Simulation summary

| Formula | System | Theory | Remark | Binding energy relative to interstitial H 4.9 Å into amorphous In₂O₃, bound positive, Fermi level at the amorphous In₂O₃ valence band edge [eV] | Binding energy (positive if bound) relative to interstitial H 4.9 Å into the amorphous In₂O₃, Fermi level at mid-gap of amorphous In₂O₃ [eV] | E_bind (> 0 if bound) relative to interstitial H 4.9 Å into amorphous In₂O₃, E_F at CBM (a-In₂O₃) [eV] |
|---|---|---|---|---|---|---|
| substitutional gallium (Ga_In) with additional hydrogen near the a-HfO₂/a-In₂O₃ heterointerface | at a depth of 3.1 Å in amorphous In₂O₃ from interface 1 | HSE | one site in one model; not checked against measurements | -0.22 | -0.22 | 0.09 |